DFT results

Calculations on YMgPt2 [P4/mmm] with DFT-r2SCAN yield a formation energy of -1.07 eV per atom.
With r²SCAN+rVV10, we obtain for Rb2GeS3 [C2/m, #12] an electron density of states mass of 1.3 m_e, an effective density of conduction states at 300 K of 3.5e+19 per cm³, a distance to the next conduction band of 0.74 eV, a hole mass of 3.1 m_e, a hole density of states mass of 3.0 m_e and an effective density of valence states at 300 K of 1.3e+20 per cm³.